DFT results

Cl on O's site in amorphous In-Zn oxide (In:Zn = 1:2) (at an O site originally bonded to Zn at 1.92 Å, Zn at 1.99 Å, Zn at 2.08 Å, In at 2.10 Å) was studied in DFT-r2SCAN (remark: a learned potential made the glass; not checked against measurements; one site in one model), where its Fermi level, counted upwards from the conduction band minimum, at which the ion takes two electrons and parts into a neutral O vacancy and a distant ion (charge +1) equals 0.73 eV.
Li-doped ZnSe (F-43m, 3.4×10²⁰ cm⁻³, 1.56% of Zn sites substituted) (periodic dopants in charge state q = 0, undoped lattice parameters from r2SCAN, w/o SOC) was studied in LAK on r2SCAN geometries (remark: not checked against measurements), where its rigid-band E_V − E_F of the undoped host at the same hole density equals 0.089 eV and its Fermi-level density of states N(E_F) for the same number of holes in rigid host bands equals 5.8e+21 per eV per cm³.
Within DFT-HSE06, the Zr-vacancy pair (Zr_La–V_O) in hexagonal lanthanum sesquioxide in P-3m1, no. 164 (charge -2, spin 3/2, on the O site with 4 La at a mean 2.39 Å, about C3v symmetry, nucleus: La with 6 O at 2.39 to 2.99 Å, with the most spin, mean of 3 alike) (remark: hardly checked against measurements for such a metal; the orbital term is left out, and may be large; the isotropic part lacks core polarization) is found to have a ¹³⁹La isotropic hyperfine coupling constant of 65.2 MHz and an anisotropic ¹³⁹La hyperfine coupling constant b (A∥ = a + 2b) of 5.72 MHz.
Within DFT-HSE06, O vacancy with 2 added F atoms near the amorphous ZrO2/amorphous Al2O3 interface (0.1 Å into the a-Al2O3 from interface 1) (remark: one site in one model; the defect moves or rebonds away from this site; a lower structure may be missing; its depth differs with its charge; not checked against measurements) is found to have a total energy gain from adding 2 free F atoms, with the Fermi level in the middle of the gap of amorphous ZrO2 of 7.33 eV.
the reaction Ni(EtCp)2* + O* → Ni(EtCp)* + cyclo[C(CH2CH3)(O)CHCHCHCH]* on Ni(111) was studied in optB88-vdW//rev-vdW-DF2 (remark: the same calculation in rev-vdW-DF2 missed its lab check; the path may rise further; only an estimate, as no saddle converged), where its transition-state energy relative to the separately adsorbed reactants equals 0.50 eV.
The reaction SiHCl* → SiCl* + H* (decomposition of an adsorbed fragment; the group's H moves to a surface Si atom that is two bonds from its site) bridging the two atoms of one dimer (Si and Si) on otherwise bare Si0.5Ge0.5(001)-2×1 surface, biaxially strained by −2.0% to match the in-plane lattice of Si (2.36 nm² supercell) was studied in RPBE//r2SCAN+rVV10 (remark: not checked against measurements; one random arrangement of the alloy), where its reaction energy, E(products) − E(reactants) equals 0.18 eV.
a single Ni interstitial in amorphous sp² BN (energetically preferred site of each cell, arithmetic mean over cells) was studied in PBEsol on r2SCAN geometries (remark: not checked against measurements; the glass is a bond-switching model), where its transition level ε(+/0) measured from the VBM equals 0.48 eV.
The reaction O-H* + Ti(OiPr)4 → O-Ti(OiPr)3* + iPrOH (first ligand exchange) on hydroxylated monoclinic HfO2(-111) with 2.3 terminal OH, 2.3 bridging OH and 2.3 H2O per nm² (1.31 nm² supercell) was studied in rev-vdW-DF2//r2SCAN+rVV10 (remark: not checked against measurements; includes a rearrangement after desorption), where its product desorption energy equals -0.07 eV.